Simulation summary

[DFT (LDA)] In2AlPAs2 in Cm, (010) surface, 6.2 Å film: E_vac − E_CBM = 4.99 eV
[PBEsol+D3(BJ)] ordered Mg0.5Zn0.5I2 in No. 10, two-dimensional crystal, 2-layer: E_vac − E_CBM = 4.05 eV
[AM05] α-lead fluoride(001) slab in No. 62, 11.7 Å slab: E_vac − E_CBM = 1.96 eV
[DFT (LDA)] ordered Mg0.5Zn0.5O(11-20) slab in No. 166, 4.6 Å slab: E_vac − E_CBM = 4.24 eV
[DFT-PBEsol] tetragonal lithium indium oxide(110) slab, 4.6 Å slab: E_vac − E_CBM = 3.89 eV
[DFT-PBEsol] PbSiC2(11-20) slab in No. 160, 10.2 Å slab: E_vac − E_CBM = 3.61 eV
[DFT-r2SCAN] Ba2SnO4 (barium orthostannate), (001)-oriented slab, thickness ~13 Å, Pb replacing the outermost Ba atoms: E_vac − E_CBM = 2.43 eV
[DFT-PBE] MgZrN2(11-20) slab in No. 166, 9.7 Å slab: E_vac − E_CBM = 2.54 eV
[DFT-HSE06] YAgTe2 in P-421m, (100) surface, 13.8 Å film: E_vac − E_CBM = 4.26 eV
[optB88-vdW] rhombohedral bismuth selenide in No. 166, two-dimensional crystal, 3-layer: E_vac − E_CBM = 5.35 eV
[HSE06@PBE] Al3PSb2(100) slab in No. 44, 10.5 Å slab: E_vac − E_CBM = 4.23 eV
[DFT-PBEsol] SrAlGeH(11-20) slab in No. 156, 4.2 Å slab: E_vac − E_CBM = 3.28 eV